{"compound": "TaW5Mo6", "space_group": "Immm", "method": "DFT (PBEsol)", "lowest optical-branch frequency at the BZ center (negative for an imaginary mode) [cm-1]": 118.2}
{"compound": "Mg2AuGaSe4", "space_group": "I-42m, no. 121", "method": "PET-OMat-S (machine-learned potential)", "lowest optical-branch frequency at the BZ center (negative for an imaginary mode) [cm-1]": 13.63}
{"compound": "Ba2CN2I2", "space_group": "C2/m, no. 12", "method": "DFT (PBEsol)", "lowest optical-branch frequency at the BZ center (negative for an imaginary mode) [cm-1]": 54.32}
{"compound": "W3Cr2", "space_group": "P4/mmm, no. 123", "method": "DFT (PBEsol)", "lowest optical-branch frequency at the BZ center (negative for an imaginary mode) [cm-1]": 56.13}
{"compound": "Au8CuGe2", "space_group": "C2/m, no. 12", "method": "PET-OMat-S (machine-learned potential)", "lowest optical-branch frequency at the BZ center (negative for an imaginary mode) [cm-1]": 20.22}
{"compound": "CuAuO2", "space_group": "P63/mmc, no. 194", "method": "MACE-MPA-0 (machine-learned potential)", "lowest optical-branch frequency at the BZ center (negative for an imaginary mode) [cm-1]": 43.56}
{"compound": "TiTaMnIr", "space_group": "F-43m", "method": "SevenNet-l3i5 (machine-learned potential)", "lowest optical-branch frequency at the BZ center (negative for an imaginary mode) [cm-1]": 44.54}
{"compound": "Fe2Pt2Ni3", "space_group": "I4/mmm, no. 139", "method": "DFT (PBEsol)", "lowest optical-branch frequency at the BZ center (negative for an imaginary mode) [cm-1]": 51.80}
{"compound": "Zr6Ru5Pd", "space_group": "Immm, no. 71", "method": "PET-MAD-S 1.6 (machine-learned potential)", "lowest optical-branch frequency at the BZ center (negative for an imaginary mode) [cm-1]": 83.85}
{"compound": "TaNb2C2", "space_group": "R-3m, no. 166", "method": "DFT (PBEsol)", "lowest optical-branch frequency at the BZ center (negative for an imaginary mode) [cm-1]": 133.2}
{"compound": "ordered Hg0.6Zn0.4Te", "space_group": "R3m, no. 160", "method": "SevenNet-0+D3(BJ) (machine-learned potential)", "lowest optical-branch frequency at the BZ center (negative for an imaginary mode) [cm-1]": 14.46}
{"compound": "RuPtNi2Al2", "space_group": "P4mm, no. 99", "method": "DFT (PBEsol)", "lowest optical-branch frequency at the BZ center (negative for an imaginary mode) [cm-1]": 108.8}